At the ωB97M-V//ωB97X-D3(BJ) level, the gas-phase reaction HfCl4 + HOSiH2OSiH2OH → Hf(OSiH2OSiH2OH)Cl3 + HCl (path: direct proton transfer from the second OH; second reactant: a molecular model of a pair of neighbouring silanols; surface modeled: silica) shows a κ_Eckart (highest TS, 100 °C) of 1, a κ_Eckart (highest TS, 200 °C) of 1, a κ_Eckart (highest TS, 300 °C) of 1 and a κ_Eckart (highest TS, 400 °C) of 1.
According to ωB97M-V//ωB97X-D3(BJ), the gas-phase protolysis Pt(MeCp)(CH3)3 + CH3OH → Pt(CH3O)(CH3)3 + MeCpH (MeCpH: 1-methylcyclopentadiene) has a κ_Eckart (highest TS, 100 °C) of 1, a κ_Eckart (highest TS, 200 °C) of 1, a κ_Eckart (highest TS, 300 °C) of 1 and a κ_Eckart (highest TS, 400 °C) of 1.
According to ωB97M-V//ωB97X-D3(BJ), the gas-phase oxidative addition Pt(CH3)2(CO) + HCl → PtH(CH3)2Cl(CO) has a κ_Eckart (highest TS, 100 °C) of 1.1, a κ_Eckart (highest TS, 200 °C) of 1.1, a κ_Eckart (highest TS, 300 °C) of 1 and a κ_Eckart (highest TS, 400 °C) of 1.
At the ωB97M-V//ωB97X-D3(BJ) level, the gas-phase reaction WF6 + Si(OOH)(OSiH3)3 → W(OOSi(OSiH3)3)F5 + HF (second reactant: a molecular model of a hydroperoxide; surface modeled: silica) shows a κ_Eckart (highest TS, 100 °C) of 1.1, a κ_Eckart (highest TS, 200 °C) of 1, a κ_Eckart (highest TS, 300 °C) of 1 and a κ_Eckart (highest TS, 400 °C) of 1.